Formula  Space group  Method  ΔHf [eV per atom]
Rb2AuI4  P4/mmm  DFT (r2SCAN)  -1.01
rhombohedral FeRh4Si2  R-3m, rhombohedral  DFT (r2SCAN)  -0.68
CSZr2 MAX phase  -  DFT (r2SCAN)  -1.55
orthorhombic MoNi3  Pmmn, orthorhombic  DFT (r2SCAN)  -0.06
MgZn2Sb2  P-3m1  DFT (r2SCAN)  -0.19
La3Ga5ZrO14  P321  DFT (r2SCAN)  -2.88
orthorhombic AlGd2Ni2  Immm, orthorhombic  DFT (r2SCAN)  -0.46
LaSnSbO6  P312  DFT (r2SCAN)  -2.35